Simulation summary

Mn/Mo(110) (single adatom)
functional: r2SCAN+rVV10
d_TS(ad–Mo), shortest, lowest-barrier hop: 2.58 Å
height above the topmost atom of the clean surface at the saddle point of the lowest-barrier hop: 2.12 Å
Bader charge at the saddle point for the most favorable hop: 0.27 e
absolute Hirshfeld spin moment of the adatom at the saddle point of the easiest hop: 4.45 μ_B

isolated Ag adatom on clean β-Mo₂N(001)
functional: rev-vdW-DF2
d_TS(ad–Mo), shortest, lowest-barrier hop: 2.65 Å
height above the topmost atom of the clean surface at the saddle point of the lowest-barrier hop: 2.27 Å
Bader charge at the saddle point for the most favorable hop: -0.21 e
absolute Hirshfeld spin moment of the adatom at the saddle point of the easiest hop: 0.00 μ_B